| crystal | case | theory | remark | result |
|---|---|---|---|---|
| m-HfO2 (111) slab in vacuum (P21/c, 5 cation layers) | double-sided H2O adsorption, 5 per side per 49 Å² cell | r2SCAN+rVV10 | not checked against measurements | average metal–OH bond length of surface μ_2-OH 2.12 angstrom; average Bader charge of surface OH bonded to 2 cations -0.68 e; average Bader charge of surface H2O not bonded to any cation -0.02 e; average bond length d_avg between surface H2O and its 1 coordinating cation 2.33 angstrom; average q_Bader of surface H2O bound to 1 cation 0.01 e |
| vacuum-separated ZrO2 (111) slab containing 5 cation planes and constructed from the non-centrosymmetric orthorhombic structure (space group Pca2_1) | in-plane lattice biaxially strained by +1.5%, c is the polar axis, negative face decorated with H⁺ and positive face with OH⁻, each at 1 per 47 Å² | r2SCAN+rVV10 | not checked against measurements | average bond length of OH coordinated to 2 cations on the negatively polarized surface 2.23 angstrom; avg. Bader partial charge of OH (bound to 2 cations, negative polar surface) -0.72 e |
| a free-standing (100) film of 6 cation layers cut from antipolar orthorhombic (Pbca) Hf0.5Zr0.5O2 | indexed on a 10.0 × 5.2 × 5.1 Å cell, Hf and Zr in alternate planes, with 1 H2O taken up on each face per 27 Å² cell | r2SCAN+rVV10 | not checked against measurements | average metal–OH bond length of surface μ_2-OH 2.10 angstrom; average Bader charge of surface OH bonded to 2 cations -0.66 e |
| a free-standing (101) film of 6 cation layers cut from rutile (P42/mnm) SnO2 | with 1 HF taken up on each face per 27 Å² cell | r2SCAN+rVV10 | not checked against measurements | average metal–OH bond length of surface μ_2-OH 2.08 angstrom; average Bader charge of surface OH bonded to 2 cations -0.59 e |